Simulation summary

| formula | system | method | remark | segregation energy relative to a substitutional site in bulk Ru (negative = favorable segregation) [eV] |
|---|---|---|---|---|
| Ag at the [11̄00](112̄3) STGB in hcp Ru (tilt axis [11̄00], boundary plane (112̄3)) | Ru substitutional site, 3.1 Å off the boundary plane, 1 solute/0.83 nm² | r²SCAN | this method missed its lab check | -0.26 |